## slab model of the orthorhombic Pca21 Hf0.5Zr0.5O2 (101) surface (free-standing, 6 cation layers), spontaneous polarization along c, Hf/Zr/Hf/Zr plane sequence, 1 OH⁻/37 Å² added to the + face, 1 H⁺/37 Å² to the − face
LDA on r2SCAN+rVV10 geometries results
remark: not checked against measurements
E_surf (mean of both faces, relative to the crystal and free H2O at 0 K): 1.36 J/m²
energy with respect to the bulk monoclinic (P21/c) phase and isolated H2O at 0 K: 563.1 meV per cation
polymorph energy of the bulk from which the slab was cut, measured from the monoclinic (P21/c) bulk: 43.3 meV per cation
H2O adsorption energy per pair of charges placed on the faces, relative to the clean slab (negative if exothermic): -3.406 eV

## unsupported 6-cation-layer ZrO2 (010) slab cleaved from the monoclinic P21/c phase, O → 2 F substitution, 1 per 27 Å² on each side
one-shot HSE06 on r2SCAN+rVV10 orbitals and geometries results
remark: not checked against measurements
E_surf (mean of both faces, relative to the crystal and free HF and H2O at 0 K): 0.15 J/m²
E_form referenced to monoclinic P21/c bulk and free molecular HF and H2O at 0 K: 41.2 meV per cation
substitution energy per O replaced with 2 F, relative to the clean slab, with HF as reactant and H2O as by-product (negative if exothermic): -1.919 eV
ionization energy shift with respect to the bare film (referenced to the bulk band edge, average of both faces): 0.17 eV